Calculated properties

bare Cu(111), ordered monolayer of the phosphonic acid C8H19O3P (R-PO(OH)2 → RPO3* + H2, R = octyl), 5.21 molecules per nm², 2 per cell
functional: r2SCAN+rVV10 on rev-vdW-DF2 geometries
remark: not checked against measurements
work function of the bare surface: 4.95 eV

bare Mo(110), ordered monolayer of the thiol C6H6S (R-SH → RS* + ½ H2, R = phenyl), 3.58 molecules per nm², 1 per cell
functional: optB88-vdW on rev-vdW-DF2 geometries
remark: not checked against measurements; noisy by about 0.05 eV
work function of the bare surface: 4.86 eV